Computed values

* AlGaSb2 (space group R3m, no. 160): r2SCAN+rVV10 volume 29 Å³ per atom